Calculated properties

| compound | symmetry | system | lab value | theory | remark | ΔE$_f$ [eV/atom] |
|---|---|---|---|---|---|---|
| Ti$_2$Nb$_2$CN$_3$ | No. 12 | - | - | PET-OMat-S (machine-learned potential) | - | -1.20 |
| La$_3$AgAl$_3$Ge$_2$ | No. 189 | - | - | r2SCAN | - | -0.64 |
| Zr$_2$GaC | No. 166 | - | - | LAK | doubtful: it includes the strain energy of another functional's geometry | -0.78 |
| Ti$_6$CuSe$_2$ | No. 189 | - | - | r2SCAN | - | -0.64 |
| Ti6CrMn2Ir3 | Cmmm | - | - | r2SCAN | - | -0.65 |
| PtPS | P213 | - | - | LDA | doubtful: it includes the strain energy of another functional's geometry | -0.62 |
| Rb$_2$BaCd$_2$Se$_2$S$_2$ | No. 8 | - | - | r2SCAN | - | -1.36 |
| Sr4Bi2S | I4/mmm | - | - | AM05 | - | -1.28 |
| CaPdCuGa2 | I-4m2 | - | - | LDA | - | -0.53 |
| Ta$_2$CrS$_6$ | No. 12 | atomically thin sheet, 1 monolayer | - | r²SCAN+D3(BJ) | - | -1.11 |
| AgSbS$_2$ (silver antimony sulfide) | No. 62 | - | AgSbS2 (phase not stated): formation enthalpy = -103 kJ/mol (298 K, EMF) | PBEsol | - | -0.21 |
| ordered Hg$_{0.75}$Zn$_{0.25}$Te | No. 121 | - | - | PBEsol | - | -0.21 |